Crystal & Space group & System & Functional & Remark & Result \\
\hline
bare monoclinic HfO2(001) & - & ordered monolayer of the sulfonic acid C6H6O3S (R-SO3H → RSO3* + H*, R = phenyl, H* on a surface anion), 2.53 molecules per nm², 2 per cell & BEEF-vdW on rev-vdW-DF2 geometries & not checked against measurements; the surface may rebuild to a lower form; includes a rearrangement of the surface & reaction energy per molecule (from the uncoated surface and the gas, negative if favourable) -2.52 eV \\
beryllium and titanium co-doped AlN, hexagonal BN-like polymorph with planarity enforced, 12.5% and 12.5% of cation sites respectively & - & stress-free, one quasi-random Al36Be6Ti6N48 cell & r2SCAN & not checked against measurements & energy relative to the wurtzite phase 155.7 meV per formula unit \\
MoP (molybdenum phosphide) & P-6m2, no. 187 & N_i diffusion & r²SCAN+rVV10 on rescaled r²SCAN geometries & not checked against measurements & migration barrier for diffusion in three dimensions (without zero-point energy) 2.45 eV; migration barrier for diffusion in three dimensions (with zero-point energy from r2SCAN) 2.40 eV \\
the reaction SiH3CH3* → CH3* + SiH3* on Si-terminated tetragonal MoSi2(112) precovered with 9.7 CO per nm² & - & 1.24 nm² cell & RPBE//rev-vdW-DF2 & the surface itself rearranges; the layer rearranges into a lower form than its reference; an adsorbed state may be short-lived; the layer has a lower arrangement that the search missed; the barrier may be too high, as the path starts above the reactants' lowest state; counts from the reactant's rearranged layer; the top may be too high, as its layer is in a higher form than the reactant's; may include a further rebuilding of the surface; only an estimate, as no saddle converged; the reactant is unbound in this method, so this means little & activation barrier from the adsorbed reactant 3.08 eV \\
Si at the fcc Cu Σ7 (111) twist GB & - & 0.86 solute atoms per nm² & RPBE & the same calculation in r2SCAN missed its lab check & segregation energy from its most stable site in bulk Cu (negative if bound) (most stable site) -0.09 eV \\
the first transition state in the aqueous cleavage of the Si-O bond of Si(C(CH3)3)(OH)2-OSiH3 (a cluster model of a low-k film or a silane's monolayer) by H3PO4 & - & 3 further explicit waters, etchant at 1 mol/L, associative path; at this point: Si-O forms and H transfer & ωB97M-V/SMD//B3LYP-D4 & - & Si-O Wiberg bond order (bond to the leaving group) 0.75; intrinsic atomic orbital charge on the central Si 1.77 e; intrinsic atomic orbital charge on the leaving O -1.00 e; Si-O Wiberg bond order (forming bond) 0.19 \\
reaction (CH3)2NNH2* → N(CH3)2* + NH2* on Ru(0001) precovered with 1.3 cod per nm² & - & 1.59 nm² cell, cod: 1,5-cyclooctadiene & harmonic transition-state theory on rev-vdW-DF2 & this method missed its lab check on clean surfaces' barriers; may be too fast, as any rise to the separated fragments isn't counted & log10 of the forward rate constant in s⁻¹ (200 °C) 10.9; log10 of the forward rate constant in s⁻¹ (300 °C) 11.3; log10 of the forward rate constant in s⁻¹ (400 °C) 11.6 \\
surface obtained by adding 2.5 Cl atoms per nm² to bare Mo(100) & - & recoil ejection of MoCl from the surface, kick along the outward normal to the group MoCl as a whole with ligands that it shared with its neighbours, which has 9 Mo-Mo and 1 Cl-Mo bonds to the surface and whose Mo lies 2.12 Å below the highest atom, 0.79 nm² cell at 0 K & r²SCAN+rVV10 on r²SCAN geometries & the same calculation in r2SCAN missed its lab check on differences between elements' cohesive energies & frozen-atom removal energy (to take neutral MoCl far away with every atom frozen) 8.00 eV \\